Computed values

Ag2 Ba3 O9 Pu1 (space group P-3m1); r2SCAN meta-GGA; N(E_F) including spin-orbit coupling: 0.15 per eV per atom
Hf1 Ir4 Sc1 Si2 (space group Amm2); r2SCAN meta-GGA; N(E_F) including spin-orbit coupling: 0.55 per eV per atom; E_coh (SOC): 6.57 eV atom⁻¹
Hf2 Ir1 Rh1 (space group Pmmn); r2SCAN meta-GGA; N(E_F) including spin-orbit coupling: 0.65 per eV per atom; E_coh (SOC): 6.88 eV atom⁻¹
Ba6PtSb2N (space group P21/c); r²SCAN+rVV10; N(E_F) including spin-orbit coupling: 0.28 per eV per atom
In2 Ir1 La4 (space group C2/m); r2SCAN meta-GGA; N(E_F) including spin-orbit coupling: 1.01 per eV per atom
O1 Sb1 Sc4 Sn1 (space group Cmcm); r2SCAN meta-GGA; N(E_F) including spin-orbit coupling: 0.61 per eV per atom
Fe6CoPt12 (space group R-3); r2SCAN meta-GGA; N(E_F) including spin-orbit coupling: 0.69 per eV per atom; E_coh (SOC): 5.19 eV atom⁻¹
Au1 Mg3 Pt1 (space group Fmmm); r2SCAN meta-GGA; N(E_F) including spin-orbit coupling: 0.36 per eV per atom